DFT results

[r2SCAN meta-GGA] m-HfO₂, Ti–vacancy complex (Ti_{Hf}–V_{O}), O site, CN = 4 (Hf), d_avg = 2.20 Å, M = 1 μB (q = -1), 2 μB (q = -2) (remark: from an extrapolated curve; such values missed their lab check): lattice relaxation energy in charge state -2, starting from the relaxed structure of charge state -1 = 0.62 eV, mean number of phonons emitted (Huang–Rhys factor) on relaxing in charge state -2 from the charge -1 geometry = 13
[HISS] rutile TiO2 in P42/mnm, Mo on Ti's site, net spin 2 μB at charge 0 and 3 μB at charge -1, in a metastable form at charge 0 (remark: depends on the cell's size; such values missed their lab check): lattice relaxation energy in charge state 0, starting from the relaxed structure of charge state -1 = 0.91 eV, mean number of phonons emitted (Huang–Rhys factor) on relaxing in charge state 0 from the charge -1 geometry = 13, energy of the effective phonon mode at charge 0, 1D configuration coordinate for the 0/-1 transition = 63 meV, lattice relaxation energy in charge state -1, starting from the relaxed structure of charge state 0 = 0.84 eV, mean number of phonons emitted (Huang–Rhys factor) on relaxing in charge state -1 from the charge 0 geometry = 13, energy of the effective phonon mode at charge -1, 1D configuration coordinate for the 0/-1 transition = 60 meV
[r2SCAN meta-GGA] alpha-Al2O3 in R-3c, F on O's site next to interstitial H, net spin 1 μB at charge -1 and 0 μB at charge -2, in a metastable form at charge -1 (remark: one charge is never the lowest (negative U); it has rearranged away from the named sites; from an extrapolated curve; such values missed their lab check): lattice relaxation energy in charge state -2, starting from the relaxed structure of charge state -1 = 1.94 eV, mean number of phonons emitted (Huang–Rhys factor) on relaxing in charge state -2 from the charge -1 geometry = 40
[DD-r2SCAN] beta-Si₃N₄, Si–H complex (Si_{N}–Hᵢ), N site, CN = 3 (Si), d_avg = 1.74 Å, M = 1 μB (q = +1), 0 μB (q = 0) (remark: one charge is never the lowest (negative U); such values missed their lab check): lattice relaxation energy in charge state +1, starting from the relaxed structure of charge state 0 = 1.24 eV, mean number of phonons emitted (Huang–Rhys factor) on relaxing in charge state +1 from the charge 0 geometry = 25, energy of the effective phonon mode at charge +1, 1D configuration coordinate for the +1/0 transition = 45 meV, lattice relaxation energy in charge state 0, starting from the relaxed structure of charge state +1 = 1.53 eV, mean number of phonons emitted (Huang–Rhys factor) on relaxing in charge state 0 from the charge +1 geometry = 30, energy of the effective phonon mode at charge 0, 1D configuration coordinate for the +1/0 transition = 47 meV